[r2SCAN+rVV10] hydroxylated (-111) surface of monoclinic ZrO2, bearing 4.5 bridging OH groups per square nanometre, reaction O-H* + AlMe2Cl → O-AlMeCl* + CH4 (first ligand exchange), 1.33 nm² surface cell: formed Al-O bond length in the final state (FS) = 1.73 Å